Computed values

Compound & Symmetry & expt. & Theory & Remark & Result \\
\hline
YAg$_{2}$BiS$_{4}$ & No. 10 & - & HSE06 hybrid DFT & - & electronic permittivity 9.38; refractive index 3.06; birefringence 0.313; reflectance below the gap 0.258; electronic polarisability 30.8 Å³ per formula unit \\
BaTm$_{2}$ZnO$_{5}$ & No. 62 & - & HSE06 hybrid DFT & - & electronic permittivity 3.94; refractive index 1.99; birefringence 0.013; reflectance below the gap 0.109; electronic polarisability 14.1 Å³ per formula unit \\
Cs$_{2}$MnTe$_{2}$ & No. 72 & - & HSE06 hybrid DFT & - & electronic permittivity 4.20; refractive index 2.05; birefringence 0.185; reflectance below the gap 0.118; electronic polarisability 26.3 Å³ per formula unit \\
MgS & No. 160 & MgS (Fm-3m): refractive index 2.271 (at 589 nm, 298 K); MgS (rock salt, Fm-3m): electronic permittivity 5.1 & r2SCAN meta-GGA & - & electronic permittivity 3.76; ionic permittivity 2.55; refractive index 1.94; birefringence 0.018; reflectance below the gap 0.102; electronic polarisability 5.19 Å³ per formula unit \\
FeSb3(PO4)6 & R3 & - & r2SCAN+U and HSE06 & - & electronic permittivity 2.77; ionic permittivity 3.92; refractive index 1.66; birefringence 0.013; reflectance below the gap 0.062; electronic polarisability 39.4 Å³ per formula unit \\
RhPO$_{4}$ & No. 74 & - & HSE06 hybrid DFT & - & electronic permittivity 3.86; refractive index 1.97; birefringence 0.093; reflectance below the gap 0.106; electronic polarisability 8.55 Å³ per formula unit \\
GaCrF$_{6}$ & No. 148 & - & r2SCAN+U and HSE06 & - & electronic permittivity 2.35; ionic permittivity 3.23; refractive index 1.53; birefringence 0.014; reflectance below the gap 0.044; electronic polarisability 6.87 Å³ per formula unit \\
GaBF4 & Pnma & - & r2SCAN meta-GGA & - & electronic permittivity 2.39; ionic permittivity 16.2; refractive index 1.55; birefringence 0.009; reflectance below the gap 0.046; electronic polarisability 6.35 Å³ per formula unit \\
Fe2P2O7 & P21/c & - & HSE06 hybrid DFT & - & electronic permittivity 3.00; refractive index 1.73; birefringence 0.020; reflectance below the gap 0.072; electronic polarisability 11.7 Å³ per formula unit \\
Hg$_{2}$GeSe$_{4}$ & No. 82 & - & r2SCAN and r2SCAN+rVV10 & - & electronic permittivity 9.42; ionic permittivity 7.77; refractive index 3.07; birefringence 0.113; reflectance below the gap 0.259; electronic polarisability 32.5 Å³ per formula unit \\
InGe2NbO8 & I-4m2 & - & HSE06 hybrid DFT & - & electronic permittivity 4.26; refractive index 2.06; birefringence 0.117; reflectance below the gap 0.121; electronic polarisability 17.1 Å³ per formula unit \\
SrPdRhO$_{6}$ & No. 149 & - & HSE06 hybrid DFT & - & electronic permittivity 10.6; refractive index 3.25; birefringence 1.475; reflectance below the gap 0.281; electronic polarisability 22.6 Å³ per formula unit \\
Li$_{8}$SnO$_{6}$ & No. 148 & - & HSE06 hybrid DFT & - & electronic permittivity 3.00; refractive index 1.73; birefringence 0.017; reflectance below the gap 0.072; electronic polarisability 12.4 Å³ per formula unit \\
CaRuF$_{6}$ & No. 148 & - & HSE06 hybrid DFT & - & electronic permittivity 2.28; refractive index 1.51; birefringence 0.020; reflectance below the gap 0.041; electronic polarisability 8.54 Å³ per formula unit \\
Ba$_{3}$SrNb$_{2}$O$_{9}$ & No. 194 & - & r2SCAN meta-GGA & has imaginary modes & electronic permittivity 3.81; refractive index 1.95; birefringence 0.093; reflectance below the gap 0.104; electronic polarisability 28.8 Å³ per formula unit; highest polar longitudinal frequency 819 cm-1 \\
YSbSe$_{3}$ & No. 11 & - & r2SCAN and r2SCAN+rVV10 & - & electronic permittivity 8.58; ionic permittivity 9.89; refractive index 2.93; birefringence 0.610; reflectance below the gap 0.241; electronic polarisability 24.3 Å³ per formula unit \\
Ba2Co(PO4)2 & P21/c & - & r2SCAN+U and HSE06 & has imaginary modes & electronic permittivity 2.83; refractive index 1.68; birefringence 0.020; reflectance below the gap 0.065; electronic polarisability 17.3 Å³ per formula unit; highest polar longitudinal frequency 1167 cm-1 \\
FeHfF$_{6}$ & No. 71 & - & HSE06 hybrid DFT & - & electronic permittivity 2.01; refractive index 1.42; birefringence 0.007; reflectance below the gap 0.030; electronic polarisability 8.07 Å³ per formula unit \\
SrSeO$_{3}$ & No. 14 & - & HSE06 hybrid DFT & - & electronic permittivity 3.00; refractive index 1.73; birefringence 0.114; reflectance below the gap 0.072; electronic polarisability 7.64 Å³ per formula unit \\
Sb$_{3}$AsSe$_{6}$ & No. 11 & - & r2SCAN and r2SCAN+rVV10 & - & electronic permittivity 16.9; ionic permittivity 34.2; refractive index 4.11; birefringence 1.244; reflectance below the gap 0.370; electronic polarisability 56.1 Å³ per formula unit \\
LaGaOS$_{2}$ & No. 57 & - & r2SCAN meta-GGA & - & electronic permittivity 6.25; ionic permittivity 16.2; refractive index 2.50; birefringence 0.150; reflectance below the gap 0.184; electronic polarisability 14.1 Å³ per formula unit \\
C10H26O6P2Sn & P-1 & - & r2SCAN and r2SCAN+rVV10 & - & electronic permittivity 2.49; ionic permittivity 1.14; refractive index 1.58; birefringence 0.047; reflectance below the gap 0.050; electronic polarisability 32.1 Å³ per formula unit \\
HP2-SiS$_{2}$ & No. 14 & - & r2SCAN meta-GGA & - & electronic permittivity 4.46; ionic permittivity 1.60; refractive index 2.11; birefringence 0.105; reflectance below the gap 0.128; electronic polarisability 8.73 Å³ per formula unit \\
CdZnTe$_{2}$ & No. 8 & - & r2SCAN and r2SCAN+rVV10 & - & electronic permittivity 7.71; ionic permittivity 2.81; refractive index 2.78; birefringence 0.018; reflectance below the gap 0.221; electronic polarisability 20.6 Å³ per formula unit \\